DFT results

Q: What does HSE06 on r2SCAN geometries give for an O atom (bonded to 1 Ga and 3 Zn; 3.04 Å from the defect) at interstitial H (charge -1; as H on metal; nearest metals Zn at 1.6 Å, Zn at 1.7 Å, Zn at 2.0 Å, Zn at 2.7 Å and Zn at 3.4 Å) in amorphous ternary oxide containing gallium and zinc in a mole ratio of 1 to 2 (remark: such values missed their lab check; a learned potential made the glass; usually not the lowest form at this charge)?
A: The ¹⁷O quadrupole coupling C_Q (eQV_zz/h) is -3.61 MHz.

Q: What does HSE06 on r2SCAN geometries give for an O atom (of a hydroxyl; neighbours Ga at 2.02 Å (which has 5 O), Ga at 2.04 Å (6 O), Ga at 2.23 Å (5 O); H at 0.969 Å; 0.97 Å from the defect) at interstitial H (charge -1; as a hydroxyl; nearest metals Ga at 2.4 Å, Ga at 2.5 Å, In at 2.6 Å, Ga at 2.7 Å and In at 2.9 Å) in amorphous 2:3:1 indium-gallium-zinc oxide (remark: such values missed their lab check; a learned potential made the glass; it may ionize in a larger cell; metals trap two of the electrons, and in HSE06 such forms are almost never as stable as charge +1; the sign means little, as η is near 1)?
A: The ¹⁷O quadrupole coupling C_Q (eQV_zz/h) is -6.62 MHz and the EFG tensor asymmetry is 0.92.

Task: estimate the r2SCAN meta-GGA result for an O atom (bonded to 3 Ga; 3.47 Å from the defect) at an O vacancy holding one H (charge +1; as H on metal; the missing O was bonded to 3 Ga; nearest metals Ga at 1.7 Å, Ga at 2.7 Å, Ga at 2.8 Å, Ga at 3.1 Å and Ga at 3.4 Å) in amorphous ternary oxide containing gallium and zinc in a mole ratio of 5 to 1 (remark: such values missed their lab check; a learned potential made the glass).
Answer: ¹⁷O quadrupole coupling C_Q (eQV_zz/h) 4.75 MHz and EFG tensor asymmetry 0.53

Q: What does LAK on r2SCAN geometries give for an O atom (bonded to 2 Ga and 1 Zn at 1.84 to 2.04 Å) in amorphous 1:3:6 indium-gallium-zinc oxide (defect-free, quenched sample 6) (remark: such values missed their lab check; a learned potential made the glass)?
A: The ¹⁷O quadrupole coupling C_Q (eQV_zz/h) is 4.39 MHz.

Task: estimate the LAK on r2SCAN geometries result for an O atom (bonded to 2 Ga and 1 Zn; 2.93 Å from the defect) at interstitial H (charge -1; as H on metal; nearest metals Zn at 1.7 Å, Zn at 1.7 Å, Ga at 2.5 Å, Ga at 3.1 Å and Ga at 3.3 Å) in amorphous ternary oxide containing gallium and zinc in a mole ratio of 2 to 1 (remark: such values missed their lab check; a learned potential made the glass; usually not the lowest form at this charge; includes a lasting rearrangement of the glass).
Answer: ¹⁷O quadrupole coupling C_Q (eQV_zz/h) 5.05 MHz

Q: What does LAK on r2SCAN geometries give for an O atom (bonded to 2 In, 1 Ga and 1 Zn; to 1 In, 1 Ga and 1 Zn without the defect; 3.72 Å from the defect) at an O vacancy (charge +2; the missing O was bonded to 1 Ga and 2 Zn; nearest metals Zn at 2.0 Å, Ga at 2.4 Å, Zn at 2.7 Å, Zn at 2.8 Å and Ga at 3.3 Å) in amorphous In-Ga-Zn oxide (In:Ga:Zn = 2:1:3) (remark: such values missed their lab check; a learned potential made the glass; includes a lasting rearrangement of the glass)?
A: The ¹⁷O quadrupole coupling C_Q (eQV_zz/h) is 3.58 MHz.

Q: What does LAK on r2SCAN geometries give for an O atom (bonded to 4 In; 2.83 Å from the defect) at an O vacancy (charge 0; the missing O was bonded to 4 In; nearest metals In at 2.0 Å, In at 2.1 Å, In at 2.3 Å, In at 2.8 Å and In at 3.4 Å) in amorphous In2O3 (remark: such values missed their lab check; a learned potential made the glass; the structure isn't a minimum in HSE06; it may ionize in a larger cell)?
A: The ¹⁷O quadrupole coupling C_Q (eQV_zz/h) is 2.92 MHz.

Task: estimate the r2SCAN with semicore states result for an O atom (bonded to 4 Zn at 1.90 to 2.12 Å) in amorphous ternary oxide containing indium and zinc in a mole ratio of 1 to 2 (defect-free, quenched sample 4) (remark: such values missed their lab check; a learned potential made the glass).
Answer: ¹⁷O quadrupole coupling C_Q (eQV_zz/h) -3.01 MHz

Q: What does r2SCAN meta-GGA give for an O atom (neighbours Ga at 1.85 Å (which has 4 O), Ga at 1.89 Å (4 O), Ga at 1.98 Å (3 O); 3.07 Å from the defect) at an O vacancy (charge 0; the missing O was bonded to 1 Ga and 3 Zn; nearest metals Zn at 1.6 Å, Ga at 1.6 Å, Zn at 1.8 Å, Ga at 3.0 Å and Zn at 3.0 Å) in amorphous Ga-Zn oxide (Ga:Zn = 1:1) (remark: such values missed their lab check; a learned potential made the glass)?
A: The ¹⁷O quadrupole coupling C_Q (eQV_zz/h) is 5.58 MHz and the EFG tensor asymmetry is 0.47.

Task: estimate the r2SCAN meta-GGA result for an O atom (bonded to 2 In and 1 Zn; 3.44 Å from the defect) at an O vacancy (charge +2; the missing O was bonded to 2 In and 1 Ga; nearest metals Ga at 1.8 Å, In at 2.0 Å, In at 2.5 Å, In at 3.4 Å and Zn at 3.5 Å) in amorphous In-Ga-Zn oxide (In:Ga:Zn = 3:1:1) (remark: such values missed their lab check; a learned potential made the glass; includes a lasting rearrangement of the glass; the sign means little, as η is near 1).
Answer: ¹⁷O quadrupole coupling C_Q (eQV_zz/h) -4.71 MHz and EFG tensor asymmetry 0.93

Q: What does LAK on r2SCAN geometries give for an O atom (bonded to 3 Ga; 3.21 Å from the defect) at an O vacancy (charge 0; the missing O was bonded to 3 Ga; nearest metals Ga at 1.4 Å, Ga at 1.8 Å, Ga at 2.2 Å, Ga at 3.4 Å and Ga at 3.4 Å) in amorphous ternary oxide containing indium and gallium in a mole ratio of 1 to 5 (remark: such values missed their lab check; a learned potential made the glass)?
A: The ¹⁷O quadrupole coupling C_Q (eQV_zz/h) is 4.95 MHz.

Q: What does r2SCAN meta-GGA give for an O atom (of a hydroxyl; neighbours In at 2.26 Å (which has 5 O), In at 2.27 Å (6 O), In at 2.37 Å (6 O); H at 0.978 Å; 0.98 Å from the defect) at interstitial H (charge +1; as a hydroxyl; nearest metals In at 2.6 Å, In at 2.7 Å, In at 2.7 Å, In at 2.8 Å and In at 2.9 Å) in amorphous ternary oxide containing indium and zinc in a mole ratio of 1 to 1 (remark: such values missed their lab check; a learned potential made the glass)?
A: The ¹⁷O quadrupole coupling C_Q (eQV_zz/h) is -5.44 MHz and the EFG tensor asymmetry is 0.44.

Q: What does LAK on r2SCAN geometries give for an O atom (neighbours Ga at 1.81 Å (which has 4 O), In at 2.08 Å (5 O), In at 2.26 Å (5 O); 2.54 Å from the defect) at an O vacancy (charge 0; the missing O was bonded to 2 In and 1 Ga; nearest metals Ga at 1.5 Å, In at 1.8 Å, In at 2.3 Å, Ga at 3.4 Å and Ga at 3.4 Å) in amorphous ternary oxide containing indium and gallium in a mole ratio of 1 to 2 (remark: such values missed their lab check; a learned potential made the glass)?
A: The ¹⁷O quadrupole coupling C_Q (eQV_zz/h) is 5.84 MHz and the EFG tensor asymmetry is 0.36.

Q: What does r2SCAN with semicore states give for an O atom (bonded to 1 In and 2 Zn at 1.91 to 2.08 Å) in amorphous In-Zn oxide (In:Zn = 2:1) (defect-free, quenched sample 8) (remark: such values missed their lab check; a learned potential made the glass)?
A: The ¹⁷O quadrupole coupling C_Q (eQV_zz/h) is 5.30 MHz.

Q: What does r2SCAN meta-GGA give for an O atom (bonded to 1 In, 1 Ga and 1 Zn; 2.63 Å from the defect) at two interstitial H from a split H2 (charge 0; as one H on metal and a hydroxyl; the metals nearest to either H are Zn at 1.6 Å, Zn at 1.9 Å, Ga at 2.3 Å, Zn at 2.5 Å and In at 2.7 Å) in amorphous 3:1:2 indium-gallium-zinc oxide (remark: such values missed their lab check; a learned potential made the glass; includes a lasting rearrangement of the glass)?
A: The ¹⁷O quadrupole coupling C_Q (eQV_zz/h) is 4.62 MHz and the EFG tensor asymmetry is 0.29.

Task: estimate the HSE06 on r2SCAN geometries result for an O atom (bonded to 3 In; 3.59 Å from the defect) at interstitial H (charge +1; as a hydroxyl; nearest metals Zn at 2.5 Å, Zn at 2.5 Å, In at 2.7 Å, In at 2.7 Å and In at 2.8 Å) in amorphous In-Zn oxide (In:Zn = 5:1) (remark: such values missed their lab check; a learned potential made the glass).
Answer: ¹⁷O quadrupole coupling C_Q (eQV_zz/h) 5.56 MHz

Task: estimate the LAK on r2SCAN geometries result for an O atom (bonded to 2 In and 1 Ga at 1.88 to 2.28 Å) in amorphous 3:2:1 indium-gallium-zinc oxide (defect-free, quenched sample 5) (remark: such values missed their lab check; a learned potential made the glass).
Answer: ¹⁷O quadrupole coupling C_Q (eQV_zz/h) 4.89 MHz

Q: What does HSE06 on r2SCAN geometries give for an O atom (bonded to 2 In and 2 Ga; 3.47 Å from the defect) at interstitial H (charge -1; as a hydroxyl; nearest metals In at 2.6 Å, In at 2.7 Å, In at 2.7 Å, In at 3.0 Å and In at 3.1 Å) in amorphous 4:1:1 indium-gallium-zinc oxide (remark: such values missed their lab check; a learned potential made the glass; it may ionize in a larger cell; metals trap two of the electrons, and in HSE06 such forms are almost never as stable as charge +1)?
A: The ¹⁷O quadrupole coupling C_Q (eQV_zz/h) is 3.99 MHz.

Q: What does HSE06 on r2SCAN geometries give for an O atom (bonded to 2 In and 1 Ga; 2.84 Å from the defect) at an O vacancy holding one H (charge +1; as H on metal; the missing O was bonded to 2 In and 2 Ga; nearest metals Ga at 1.9 Å, In at 2.3 Å, Ga at 2.4 Å, In at 2.5 Å and Ga at 3.4 Å) in amorphous ternary oxide containing indium and gallium in a mole ratio of 3 to 1 (remark: such values missed their lab check; a learned potential made the glass; the structure isn't a minimum in HSE06; includes a lasting rearrangement of the glass)?
A: The ¹⁷O quadrupole coupling C_Q (eQV_zz/h) is 5.51 MHz.

Q: What does LAK on r2SCAN geometries give for an O atom (bonded to 2 In and 2 Zn; 3.62 Å from the defect) at two interstitial H from a split H2 (charge 0; as one H on metal and a hydroxyl; the metals nearest to either H are Zn at 1.7 Å, Zn at 1.8 Å, In at 2.7 Å, Zn at 2.7 Å and Zn at 2.7 Å) in amorphous 5:1:6 indium-gallium-zinc oxide (remark: such values missed their lab check; a learned potential made the glass)?
A: The ¹⁷O quadrupole coupling C_Q (eQV_zz/h) is -1.88 MHz.

Q: What does LAK on r2SCAN geometries give for an O atom (bonded to 1 In, 1 Ga and 2 Zn; 3.25 Å from the defect) at an O vacancy (charge 0; the missing O was bonded to 2 In and 2 Zn; nearest metals Zn at 1.6 Å, In at 1.9 Å, In at 2.4 Å, Zn at 2.6 Å and Ga at 3.3 Å) in amorphous 1:1:2 indium-gallium-zinc oxide (remark: such values missed their lab check; a learned potential made the glass)?
A: The ¹⁷O quadrupole coupling C_Q (eQV_zz/h) is 1.76 MHz.

Q: What does r2SCAN with semicore states give for an O atom (bonded to 3 In and 1 Ga at 1.87 to 2.41 Å) in amorphous ternary oxide containing indium and gallium in a mole ratio of 2 to 1 (defect-free, quenched sample 8) (remark: such values missed their lab check; a learned potential made the glass)?
A: The ¹⁷O quadrupole coupling C_Q (eQV_zz/h) is 1.85 MHz.

Q: What does r2SCAN meta-GGA give for an O atom (bonded to 4 Zn; 3.88 Å from the defect) at interstitial H (charge -1; as a hydroxyl; nearest metals Zn at 2.4 Å, Ga at 2.4 Å, Zn at 2.5 Å, Zn at 2.7 Å and Zn at 2.7 Å) in amorphous ternary oxide containing gallium and zinc in a mole ratio of 1 to 5 (remark: such values missed their lab check; a learned potential made the glass; metals trap two of the electrons, and in HSE06 such forms are almost never as stable as charge +1; includes a lasting rearrangement of the glass)?
A: The ¹⁷O quadrupole coupling C_Q (eQV_zz/h) is 1.61 MHz and the EFG tensor asymmetry is 0.64.

Q: What does HSE06 on r2SCAN geometries give for an O atom (bonded to 3 In and 1 Ga; 3.54 Å from the defect) at an O vacancy (charge +2; the missing O was bonded to 1 In and 2 Ga; nearest metals Ga at 1.8 Å, Ga at 2.3 Å, In at 2.5 Å, In at 3.1 Å and In at 3.4 Å) in amorphous In-Ga oxide (In:Ga = 1:1) (remark: such values missed their lab check; a learned potential made the glass)?
A: The ¹⁷O quadrupole coupling C_Q (eQV_zz/h) is 2.94 MHz.

Task: estimate the r2SCAN meta-GGA result for an O atom (bonded to 2 In, 1 Ga and 1 Zn; 2.89 Å from the defect) at interstitial H (charge -1; as H on metal; nearest metals Zn at 1.6 Å, In at 1.9 Å, Zn at 2.5 Å, Ga at 3.5 Å and Ga at 3.5 Å) in amorphous InGaZnO4 (remark: such values missed their lab check; a learned potential made the glass; usually not the lowest form at this charge).
Answer: ¹⁷O quadrupole coupling C_Q (eQV_zz/h) 2.76 MHz and EFG tensor asymmetry 0.05

Q: What does HSE06 on r2SCAN geometries give for an O atom (bonded to 3 In and 1 Zn; 3.61 Å from the defect) at an O vacancy holding two H (charge 0; as two H on metals; the missing O was bonded to 1 In and 3 Zn; nearest metals In at 2.0 Å, Zn at 2.1 Å, Zn at 2.1 Å, Zn at 2.3 Å and In at 3.3 Å) in amorphous In-Zn oxide (In:Zn = 1:3) (remark: such values missed their lab check; a learned potential made the glass)?
A: The ¹⁷O quadrupole coupling C_Q (eQV_zz/h) is -2.14 MHz.

Q: What does r2SCAN meta-GGA give for an O atom (bonded to 1 In, 1 Ga and 1 Zn; 3.53 Å from the defect) at an O vacancy holding two H (charge +2; as one H on metal and a hydroxyl; the missing O was bonded to 1 In, 1 Ga and 2 Zn; nearest metals Zn at 1.9 Å, Zn at 2.0 Å, Ga at 2.2 Å, In at 2.4 Å and Ga at 3.5 Å) in amorphous In-Ga-Zn oxide (In:Ga:Zn = 1:4:1) (remark: such values missed their lab check; a learned potential made the glass; the structure isn't a minimum in HSE06)?
A: The ¹⁷O quadrupole coupling C_Q (eQV_zz/h) is 5.62 MHz and the EFG tensor asymmetry is 0.30.

Q: What does HSE06 on r2SCAN geometries give for an O atom (neighbours Ga at 1.83 Å (which has 4 O), Ga at 1.85 Å (4 O), Ga at 1.86 Å (5 O); 2.79 Å from the defect) at an O vacancy (charge +2; the missing O was bonded to 2 Ga; nearest metals Ga at 2.5 Å, Ga at 2.9 Å, Ga at 3.2 Å, Ga at 3.4 Å and Ga at 3.6 Å) in amorphous Ga2O3 (remark: such values missed their lab check; a learned potential made the glass; includes a lasting rearrangement of the glass)?
A: The ¹⁷O quadrupole coupling C_Q (eQV_zz/h) is 6.72 MHz and the EFG tensor asymmetry is 0.37.

Task: estimate the r2SCAN meta-GGA result for an O atom (bonded to 3 In and 1 Zn; 2.95 Å from the defect) at an O vacancy with one H 3.3 Å away (charge -1; as H on metal; the missing O was bonded to 2 Ga and 1 Zn; the metals nearest to the vacant site are Ga at 1.6 Å, In at 2.0 Å, Ga at 2.2 Å, Zn at 3.3 Å and In at 3.7 Å) in amorphous 10:1:1 indium-gallium-zinc oxide (remark: such values missed their lab check; a learned potential made the glass; it may ionize in a larger cell; metals trap two of the electrons, and in HSE06 such forms are almost never as stable as charge +1; includes a lasting rearrangement of the glass).
Answer: ¹⁷O quadrupole coupling C_Q (eQV_zz/h) -1.33 MHz and EFG tensor asymmetry 0.61